DFT results

crystal & case & method & distance between the Al-Al neighbours that the load stretches most (at 0% strain) [Å] & radius of the largest void, to the nearest nucleus (at 0% strain) [Å] & radius of the largest void, to the nearest nucleus (at 33% strain) [Å] & largest lateral slip between neighbouring atoms (at 33% strain) [Å] \\
\hline
the Σ9 (221)[1-10] symmetric tilt grain boundary in fcc Al & pulled along its normal at 0 K with the lateral lattice held, 80-site bicrystal 5.6 Å across at its narrowest with boundaries 14 Å apart, 450 eV cutoff, strain counted from the clean bicrystal's length & DFT-r2SCAN & 2.84 & 2.2 & 2.7 & 1.6 \\